Computed values

HISS predicts that O$_3$SiZn in No. 30 has a theoretical E$_{gap}$ of 6.00 eV.
r2SCAN+D3(BJ) predicts that a 2D form of Hf$_3$S$_4$SeTe in No. 8 (2 ML) (remark: doubtful) has an IP of 5.38 eV.
HSE06 hybrid DFT gives the Cu$_2$Ti(10-10) surface in No. 191 (10.9 Å thick) a theoretical E$_{gap}$ of 0.00 eV.
DFT (PBEsol) predicts that the AsBi$_3$Te$_3$(010) surface in No. 11 (6.5 Å thick) has a surface formation energy of 0.41 J m-2.
r2SCAN meta-GGA gives a $\mathrm{Zn_{Al}}$ center (site 5 of 5) in Al$_5$CoCu$_3$Ni in No. 99 (1 of 20 replaced) a density of states within about 0.4 eV of the Fermi energy of 0.212 states/eV per atom, a spin polarization near E$_F$ of 8.04 %, a M$_{tot}$ per cell of 2.406 Bohr magnetons and a maximum local spin moment of 0.829 Bohr magnetons.
HSE06 hybrid DFT gives a 2D form of Mo$_2$SSe$_2$Te a lattice constant a of 3.304 Å, a lattice parameter b of 5.696 Å and a thickness between the outermost atoms of 3.565 Å.
r2SCAN meta-GGA gives a $\mathrm{K_{Ra}}$ center in O$_6$Ra$_2$SnZr in No. 225 (1 of 8 replaced) an energy of substitution of 4.37 eV.
optB86b-vdW gives ordered PtS$_{1.6}$Se$_{0.4}$ in No. 164 a theoretical largest E$_g$ near the Fermi energy of 0.402 eV and a theoretical HOMO-LUMO energy gap ΔE$_{HL}$ of 0.402 eV.
PET-OMat-S (machine-learned potential) gives the AlBaGaTe$_4$(100) surface in No. 125 (12.6 Å thick) a surface formation energy of 0.15 J m-2.
rev-vdW-DF2 predicts that the MgSnSr$_2$(110) surface in No. 225 (8.5 Å thick) (remark: doubtful: it includes the strain energy of another functional's geometry) has a surface formation energy of 0.61 J m-2.
HSE06 hybrid DFT gives a thin (001)-oriented layer of Sb$_5$Sc$_4$Ti (roughly 14 Å in thickness, a {100} face of the cubic parent, outermost scandium substituted with lanthanum) a theoretical E$_{gap}$ of 0.00 eV.
DFT (PBEsol) gives the PtSeTe(010) surface in No. 12 (9.9 Å thick) a ⟨d$_{NN}$⟩ of 2.497 Å, a slab thickness d between the centres of the outermost atoms of 7.770 Å and a min. internuclear distance of 2.412 Å.
PBEsol+U gives Bi$_2$O$_8$SbV in No. 82 (remark: doubtful: the cell and its end members may not have kept one structure) an energy of mixing ΔE$_{mix}$ (reference states: BiVO$_4$ and BiSbO$_4$, both in space group I41/a) of 21.8 meV per atom.
HSE06 hybrid DFT gives the (010) surface of CaRhBi in Pnma (7.0 Å film) (remark: doubtful: it includes the strain energy of another functional's geometry) a surface formation energy of 0.91 J m-2.
DFT (PBEsol) gives a neutral $\mathrm{Mn_{Pt}}$ center in CoMnPtZn in No. 216 (32-atom cell, chemical potentials of the pure elements) an E$_f$ of 1.86 eV.
vdW-DF3-opt1 gives the IrNb$_2$PdSi$_2$(010) surface in No. 26 (22.0 Å thick) (remark: doubtful: it includes the strain energy of another functional's geometry) a surface formation energy of 2.93 J m-2.
HSE06 hybrid DFT predicts that Ba3CaO4 in Pm-3m has a compression modulus of 83 GPa.
PET-MAD-S 1.6 (machine-learned potential) predicts that Ag$_6$MgRh$_2$Sc$_7$ in No. 107 has a compression modulus of 87 GPa.
HSE06 hybrid DFT gives alpha-Cl$_3$Gd$_2$N a theoretical largest E$_g$ near the Fermi energy of 4.385 eV, a theoretical HOMO-LUMO energy gap ΔE$_{HL}$ of 4.385 eV and a maximum local spin moment of 6.859 Bohr magnetons.
HSE12s predicts that S$_3$Sb$_2$ in No. 2 has a theoretical E$_{gap}$ of 2.58 eV. Measurements on S3Sb2 (Pnma) find a band gap of 1.62 eV.
DFT (PBEsol) predicts that the AlCa$_4$Sn$_3$(101) surface in No. 140 (5.3 Å thick) has a WF of 2.90 eV.
DFT (PBEsol) predicts that the (110) surface of CaIrO3 in Cmcm (12.1 Å film) has a WF of 4.79 eV.
r2SCAN meta-GGA predicts that Al$_6$Cr$_5$ in No. 71 (remark: not the ground state) has a density of states within about 0.4 eV of the Fermi energy of 0.412 states/eV per atom, a spin polarization near E$_F$ of -10.77 % and a maximum local spin moment of 3.125 Bohr magnetons.
MACE-MPA-0 (machine-learned potential) predicts that CrN$_5$Nb$_2$Ta$_2$ in No. 107 (remark: not the ground state) has a volume of 10.6 Å3/atom.
HSEsol predicts that a (100) film of RbIn4I5 (about 11 Å thick ({310} on the underlying cubic axes)) has a theoretical E$_{gap}$ of 2.41 eV.
rev-vdW-DF2 predicts that a neutral $\mathrm{V_{Ge}}$ center in Ge$_2$SbSr$_5$ in No. 69 (32-atom cell, chemical potentials of the pure elements) (remark: doubtful: it includes the strain energy of another functional's geometry) has an E$_f$ of 2.39 eV.
WC gives a $\mathrm{Hf_{Zr}}$ center (6-fold site) in Ge$_2$Zr$_3$ in No. 127 (x_Hf = 16.7%) a density of states within about 0.4 eV of the Fermi energy of 0.698 states/eV per atom.
PET-OMat-S (machine-learned potential) predicts that GdCoC2 in Cc has a volume of 12.5 Å3/atom.
r2SCAN meta-GGA gives a neutral O interstitial in CsRbHgF6 in P3m1 (27-atom cell) a greatest distance moved by any host atom of 0.566 Å.
DFT-LDA predicts that a $\mathrm{As_{O}}$ center in a sheet of GeO (x_As = 25%) (remark: doubtful) has a WF of 4.35 eV.
HISS predicts that AgAu$_4$Sn in No. 12 has a theoretical E$_{gap}$ of 0.00 eV.
r2SCAN meta-GGA predicts that a neutral $\mathrm{V_{La}}$ center in BaCaLa in No. 129 (24-atom host supercell) has a density of states within about 0.4 eV of the Fermi energy of 1.391 states/eV per atom.